Calculated properties

Within r²SCAN, the calcium lanthanum niobium oxide Ca2LaNbO6 (space group R3) is found to have a specific heat at constant volume at 298 K of 0.494 J g⁻¹ K⁻¹.

Within r²SCAN, Sr2Zn(OH)6 (space group P21/c) is found to have a F_vib(50 K) of 155 meV atom⁻¹, a F_vib(100 K) of 153 meV atom⁻¹, a F_vib(200 K) of 145 meV atom⁻¹, a F_vib(298 K) of 130 meV atom⁻¹, a F_vib(600 K) of 54 meV atom⁻¹ and a F_vib(1000 K) of -92 meV atom⁻¹.

NdTeCl (space group P4/nmm) was studied in HSE, where its intrinsic σ/τ along the a axis at 600 K equals 0.00044 ×10¹⁸ per Ω m s, its intrinsic σ/τ along the a axis at 900 K equals 0.020 ×10¹⁸ per Ω m s, its undoped electrical conductivity over relaxation time along the c axis at 600 K equals 0.00011 ×10¹⁸ per Ω m s and its undoped electrical conductivity over relaxation time along the c axis at 900 K equals 0.0049 ×10¹⁸ per Ω m s.

Electron carriers in Y-Nb-Pd-Sn compound YNbPd2Sn2 (space group Pmn21) was studied in r2SCAN + SOC (remark: The undoped crystal's own electrons and holes change the coefficient by 10 μV/K or more up to 10¹⁹ per cm³ at 600 K and up to 10²⁰ at 900 K, and the second set's often at heavier doping and lower temperature too. Those values hang on the gap, and on giving electrons and holes the same relaxation time. HSE06 gives these bands a gap of 0.54 eV), where its thermopower at 900 K for a doping level of 1e+18 cm⁻³ equals -87 μV/K, its thermopower at 900 K for a doping level of 1e+19 cm⁻³ equals -155 μV/K, its thermopower at 900 K for a doping level of 1e+20 cm⁻³ equals -285 μV/K and its thermopower at 900 K for a doping level of 1e+21 cm⁻³ equals -138 μV/K.

Within r2SCAN+rVV10, the silver gallium aluminum selenide Ag2GaAlSe4 (space group I-4) (remark: without LO-TO splitting) is found to have a highest Γ-point phonon frequency of 355 cm-1.

Within r2SCAN + SOC, CuAuTeSe3 (space group P21/m) (remark: The undoped crystal's own electrons and holes change the coefficient by 10 μV/K or more up to 10¹⁹ per cm³ at 300 K, up to 10²⁰ at 600 K and up to 10²⁰ at 900 K, and the second set's often at heavier doping and lower temperature too. Those values, of which some even have their sign reversed, hang on the gap, and on giving electrons and holes the same relaxation time. r2SCAN usually makes a gap too narrow. HSE06 gives these bands a gap of 0.37 eV) is found to have an intrinsic thermopower along the third most conductive direction at 300 K of 203 μV/K, an intrinsic thermopower along the third most conductive direction at 600 K of 156 μV/K and an intrinsic thermopower along the third most conductive direction at 900 K of 119 μV/K.

Within r2SCAN + SOC, valence-band holes in magnesium tungsten oxide Mg3WO6 (space group R-3) (remark: The holes are so heavy that they may hop rather than move in bands, which the calculation assumes) is found to have a thermopower at 300 K for a doping level of 1e+18 cm⁻³ of 783 μV/K, a thermopower at 300 K for a doping level of 1e+19 cm⁻³ of 585 μV/K, a thermopower at 300 K for a doping level of 1e+20 cm⁻³ of 386 μV/K and a thermopower at 300 K for a doping level of 1e+21 cm⁻³ of 181 μV/K.

ordered Mg0.5Cd0.5Te (space group I-42d) was studied in r2SCAN and r2SCAN+rVV10, where its n_o equals 2.450 and its refractive index for light polarized along the c axis equals 2.454.